compound  space group  case  theory  result  expt.
SrMg  Pm-3m  -  DFT (PBEsol)  cell volume per atom 35.3 Å^3/atom  -
Sr2TiGeO6  Fm-3m, cubic  at the lattice parameters of Sr2HfGeO6  revPBE  me* 0.46 m_e  -
tetragonal perovskite barium metatitanate  -  -  DFT (PBEsol)  mean high-frequency relative permittivity 5.909; mean long-wavelength refractive index 2.431; birefringence (ne − no) -0.200  electronic permittivity = 5.8 (square of refractive index), refractive index = 2.4 (average), size of the birefringence = 0.055 (tetragonal, single crystal, at 589 nm, 298 K, optically negative, nc < na)
ZrSe2 (zirconium(IV) selenide)  P-3m1, trigonal  -  PBE+D3(BJ)  cell volume per atom 24.2 Å^3/atom  -